DFT-r2SCAN predicts that NiZrHfSi₂ [#12] has a compression modulus of 170 GPa.
DFT-r2SCAN predicts that Zr₂BiBa₃O₉ [#164] has a K/μ of 1.73, a longitudinal sound velocity of 6.17 km/s, a transverse speed of sound of 3.53 km/s, a Debye-averaged speed of sound of 3.92 km/s, a Debye temperature of 468 K and a minimum lattice thermal conductivity of 1.2 W/(m K).
DFT-r2SCAN predicts that TaNpNa₂N₄ [#10] has a n(N 2p) per atom summed over filled states of 4.0 and an occupied N 2p band center relative to the valence band maximum of -3.30 eV.
DFT-r2SCAN predicts that IrMgGe₂ [#63] has an absolute value of eQV_zz/h at the germanium nucleus of 40.1 MHz and a highest nuclear quadrupole resonance frequency of germanium of 6.65 MHz.
DFT-r2SCAN gives Mg₄ScLa₃ [#123] a n(La 5d) per atom summed over filled states of 2.8, a DOS-weighted average of E − EF over occupied La 5d states of -1.13 eV, a n(La 4f) per atom summed over filled states of 0.1, a DOS-weighted average of E − EF over occupied La 4f states of -0.66 eV, a n(Sc 3d) per atom summed over filled states of 2.0 and a DOS-weighted average of E − EF over occupied Sc 3d states of -0.92 eV.
r2SCAN+U predicts that Cu₃As₄O₆F₆ [#197] has a n(Cu 3d) per atom summed over filled states of 9.1, an occupied Cu 3d band center relative to the valence band maximum of -3.06 eV, a n(As 4s) per atom summed over filled states of 1.4, an occupied As 4s band center relative to the valence band maximum of -7.36 eV, a n(As 4p) per atom summed over filled states of 1.6 and an occupied As 4p band center relative to the valence band maximum of -4.13 eV.
r2SCAN+U predicts that PaMn₂BiO₈ [#119] has an energy offset ΔE to the next same-spin valence band of 0.35 eV.
DFT-r2SCAN gives GaAg₅Sr₆ [#71] a n(Ag 4d) per atom summed over filled states of 9.9, a DOS-weighted average of E − EF over occupied Ag 4d states of -4.88 eV, a n(Ga 4s) per atom summed over filled states of 1.7, a DOS-weighted average of E − EF over occupied Ga 4s states of -5.66 eV, a n(Ga 4p) per atom summed over filled states of 3.2 and a DOS-weighted average of E − EF over occupied Ga 4p states of -0.94 eV.
DFT-r2SCAN predicts that AlCoLa [#12] has a first-neighbor distance r(Co–Al) of 2.46 Å and a first-neighbor distance r(La–Co) of 2.54 Å.
DFT-r2SCAN gives SnCuLa [#194] (remark: metallic, and in good metals electrons carry most of the heat) a κel at 300 K from the Wiedemann–Franz relation of 22 W/(m K), a K/μ of 1.64, a longitudinal sound velocity of 4.27 km/s, a transverse speed of sound of 2.48 km/s, a Debye-averaged speed of sound of 2.75 km/s, a Debye temperature of 279 K and a minimum lattice thermal conductivity of 0.60 W/(m K).
DFT-r2SCAN gives In₃Y₄ [#148] an average net Bader charge per Y atom of 1.33 e and an average net Bader charge per In atom of -1.77 e.
DFT-r2SCAN gives PdIrGe₂ [#31] a n(Ge 4p) per atom summed over filled states of 2.7 and a DOS-weighted average of E − EF over occupied Ge 4p states of -4.17 eV.